{"formula": "Fm-3m Au(110)/F-43m InP(110)", "xc": "r²SCAN+rVV10", "remark": "this method failed a lab check: work of separation", "work of separation W_sep [J m-2]": 1.58}